First-principles data

- HfBaP2 [R-3m, No. 166]: PBEsol density of electronic states g(E) within roughly 0.4 eV on either side of the Fermi level 0.224 states/eV per atom
- (10-10) NiPt5 surface [P-62m, No. 189], 4.1 Å slab: r²SCAN (remark: doubtful) surface energy 2.03 J/m2
- CsKIn2I4 [P2/m], neutral K-on-In antisite (site 2 of 2), 32-atom cell: r²SCAN mean outward NN displacement Δr around the defect 0.004 Å, maximum change in position of a host atom 0.010 Å
- LaMg2Si2 [P4/mmm, No. 123], neutral Si interstitial, 40-atom supercell, referenced to the pure elements: HSE06 (remark: doubtful: it includes the strain energy of another functional's geometry) defect formation energy 2.51 eV
- NiCeSi4 [Cmcm, No. 63]: HSE06 calculated E_gap 0.00 eV
- Al3P2Sb [Imm2], (010) surface, 12.1 Å film: r²SCAN surface energy 1.00 J/m2
- (110) Ni2Ti13 surface [P-1, No. 2], 8.3 Å slab: EAM (force field) surface energy 1.51 J/m2
- (10-10) GaCo3Ti2 surface [P-3m1, No. 164], 7.1 Å slab: r²SCAN (remark: doubtful) density of electronic states g(E) within roughly 0.2 eV on either side of the Fermi level 0.520 states/eV per atom, spin polarization ratio near the Fermi energy 32.50 %, highest spin magnetic moment among all atomic sites 1.549 μB
- wurtzite-stannite ZnCu2GeS4, vanadium-for-Zn substitution, 1-in-4 replacement: HSE06 substitutional energy -0.43 eV
- MnCs2Se2 [Ibam, No. 72], Sb-for-Se substitution, 1-in-12 replacement: HSE06 (remark: not the ground state) calculated width of the largest electronic gap close to EF 1.277 eV, calculated E_gap (HOMO-LUMO) 0.840 eV, total spin moment ms of the cell 29 μB, highest spin magnetic moment among all atomic sites 4.474 μB
- (110) Cs2SeCl6 surface [Fm-3m, No. 225], 3.6 Å slab: optB88-vdW IP 6.51 eV
- InPt4La2Si3 [C222, No. 21], Zn-for-Si substitution (4-fold site), 1-in-9 replacement: HSE06 density of electronic states g(E) within roughly 0.4 eV on either side of the Fermi level 0.417 states/eV per atom